First-principles data

| compound | system | functional | remark | mean energy of the minority-spin Mn d level in the conduction band (above the valence band edge) [eV] | bottom of the minority-spin Mn d level in the conduction band (above the valence band edge) [eV] | top of the minority-spin Mn d level in the conduction band (above the valence band edge) [eV] | filling of the minority-spin Mn d level in the conduction band [%] | share on Mn of the minority-spin Mn d level in the conduction band [%] |
|---|---|---|---|---|---|---|---|---|
| SiGe (F-43m) at a substitutional Mn doping level of 7.3×10²⁰ cm⁻³ (Ge-site dopant fraction x = 3.12%) | ordered alloy phase, periodic dopants in the neutral charge state, undoped r2SCAN lattice vectors, spin-orbit effects omitted | TASK on r2SCAN geometries | not checked against measurements; its carriers are neither clearly free nor bound; the valence band edge is ill-defined | 1.88 | 1.08 | 2.71 | 0.0 | 43 |
| SiGe (F-43m) at a substitutional Mn doping level of 3.7×10²⁰ cm⁻³ (Ge-site dopant fraction x = 1.56%) | ordered alloy phase, periodic dopants in the neutral charge state, undoped r2SCAN lattice vectors, spin-orbit effects omitted | LAK on r2SCAN geometries | not checked against measurements; its carriers are neither clearly free nor bound; the valence band edge is ill-defined | 1.61 | 1.07 | 1.92 | 0.0 | 46 |